At the scalar-relativistic ωB97M-V level, an isolated pair of neutral Sc and Xe atoms (lowest electronic state found, relative to the separate atoms) (remark: not checked against measurements) shows an interaction energy (3.25 Å apart) of 0.208 eV, an interaction energy (3.5 Å apart) of 0.106 eV and an interaction energy (3.75 Å apart) of 0.042 eV. According to r2SCAN + transition-state theory, H_i in a-In-Ga-Zn-O (In:Ga:Zn = 1:4:1) (174-atom sample no. 5) (remark: a learned potential made the glass; the activation energy is too high, to judge by measurements) has an activation energy of the defect's diffusivity (charge +1, 100 to 400 °C) of 1.53 eV and a log10 of the diffusivity's Arrhenius prefactor in cm²/s (charge +1, 100 to 400 °C) of -0.5. According to HSE06, the H_i-Mg_Hf associate in monoclinic hafnium oxide (charge 0, spin 1/2, about C1 symmetry, nucleus: O with 1 H at 1.69 Å, 2 Hf at 2.06 to 2.10 Å and 1 Mg at 2.11 Å, 2.7 Å from the atom with the most spin) (remark: this charge is never the stable one) has an isotropic ¹⁷O hyperfine coupling a of -8.35 MHz, an axial ¹⁷O hyperfine coupling b (A∥ = a + 2b) of -6.02 MHz, a quadrupole coupling eQVzz/h of ¹⁷O of 1.16 MHz, a field-gradient asymmetry η of 0.71, a net spin on the atom (in its Voronoi cell) of 0.034 electrons and a net s spin on the atom (in its PAW sphere) of 0.001 electrons. At the PBEsol level, the band of the symmetric Si-Cl stretch of Cl bonded to Si (mixed with the skeletal bend at SiH bonded to two Cl and O; one mode per cell) at the reacting site before the step O-SiHCl2* + H2O → O-SiHCl(OH)* + HCl (earlier: SiHCl3 binds at O-H and loses Cl as HCl) on amorphous SiO2 with 4.1 OH per nm² (1.5 nm² cell) (remark: such values missed their lab check in r2SCAN+rVV10; one small patch, and a learned potential made the glass; less sure, as it couples to atoms that were held) shows a harmonic wavenumber of 491 cm-1. At the PBEsol ΔSCF on r2SCAN+rVV10 geometries level, a C atom (in C4H10AlO; bonded to H, O and 2 C) of reacted AlMe2(OiPr) (split into C4H10AlClO (with Cl from the slab, with no bond to the surface) and CH3 (on Si)) on chlorine-passivated Si(100)-2×1 surface with a single Cl on every dimer atom (coverage 0.85 per nm²) (remark: its lab check passed, but had no case like this; other products may be lower) shows a core-level C 1s binding energy (from the vacuum level of the adsorbate-free surface, calibrated to one measured line) of 291.16 eV. At the transition-state theory on rev-vdW-DF2//r2SCAN+rVV10 level, the reaction Hf(NEtMe)4 → Hf(NEtMe)3* + NEtMe* (with further changes of bonds; Hf(NEtMe)4 = tetrakis(ethylmethylamido)hafnium) on hydroxylated m-ZrO2(-111) surface (4.5 bridging OH/nm²) (1.33 nm² cell, gas at 10 Pa) (remark: this method missed its lab check on sticking probabilities; a higher saddle may lie on the way; an upper limit; no saddle was found) shows a log10 of the reaction probability per collision (250 °C) of 0.0. According to transition-state theory on rev-vdW-DF2//r2SCAN+rVV10, the etch step (*C)3SiH + HCl(g) → (*C)3SiCl + H2(g) (HCl replacing H) on 4H-SiC(0001) surface with each topmost Si atom terminated by one H atom (0.98 nm² cell) (remark: r2SCAN+rVV10 missed its lab check on barriers; on the hexagonally stacked one of this polytype's two terraces) has a log10 of the rate of crossing the barrier in s⁻¹ (from the gas at 1 Torr, per free site, 25 °C) of -22.2, a log10 of the rate of crossing the barrier in s⁻¹ (from the gas at 1 Torr, per free site, 250 °C) of -11.4, a log10 of the rate of crossing the barrier in s⁻¹ (from the gas at 1 Torr, per free site, 600 °C) of -5.6 and a log10 of the rate constant of crossing the barrier in s⁻¹ (from the adsorbed state, 25 °C) of -15.4. At the PBEsol on r2SCAN+rVV10 geometries level, a shorted capacitor of tetragonal (P4mm) PbTiO3 (001) between Pt(001) electrodes (17 cation planes thick, ending in TiO2, fcc Pt strained to fit the film, abrupt single-domain model, with Zr in place of all the outermost cations at its top interface) (remark: not checked against measurements) shows an energy difference between the polarities (polarized up minus down) of -1.01 J/m². At the RPBE on rescaled r2SCAN geometries level, a self-supporting film (orientation (0001), thickness 4.97 nm) of hexagonal tungsten carbide (WC) (#187) (35 atomic layers, both faces W-terminated) (remark: this method missed its lab check on elements' work functions) shows a work function of 4.86 eV. According to PBEsol, the band of the bend of OH bonded to two Al and Hf (mixed with the symmetric Hf-O stretch of O bonded to two Al and Hf; the 2nd highest in wavenumber of 3 such; 2 modes per cell) at the reacting site after the step O-H* + O-HfCl3* → (O)2HfCl2* + HCl (earlier: HfCl4 binds at O-H and loses Cl as HCl) on surface-hydroxylated α-Al2O3(0001) with bridge-bonded OH at an areal density of 15.3 nm⁻² (1.4 nm² cell) (remark: such values missed their lab check in r2SCAN+rVV10; the product may have lower forms) has a harmonic wavenumber (intensity-weighted mean) of 848 cm-1. At the r2SCAN+rVV10 level, the band of the in-plane vibration of H bonded to three Ru (2 modes per cell) at the reacting site before the step Br* + H* → HBr (earlier: HBr dissociates at a bond to H) on clean Ru(0001) (1.0 nm² cell) (remark: such values missed their lab check in r2SCAN+rVV10) shows a harmonic wavenumber of the band's lowest mode of 788 cm-1 and a harmonic wavenumber of the band's highest mode of 815 cm-1. According to LAK on r2SCAN geometries, Al-doped InGaZnO4 (R3m, 4% of Zn sites, 4.9×10²⁰ cm⁻³) (crystal with Ga and Zn in separate layers, periodic array of neutral dopants, at the undoped r2SCAN lattice, no spin-orbit coupling) (remark: not checked against measurements) has a dopant scattering potential for electrons (rms matrix element times cell volume, between states 0.50 Å⁻¹ apart and 0.80 eV from the band edge) of 24 eV Å³.